Q: What does LDA give for ZrMo2C [Cmmm, No. 65]?
A: The calculated band gap is 0.0 eV.

Q: What does r2SCAN give for BaSr4N2Se2 [C2/m, No. 12] (at the lattice parameters of BaSr4N2S2) (remark: without LO-TO splitting)?
A: The maximum zone-center phonon frequency (no LO-TO splitting) is 390 cm-1.